Within DFT-LDA, the (010) surface of Hf3Ti2In (Cmmm) (19.8 Å film) is found to have an E_vac − EF of 3.59 eV.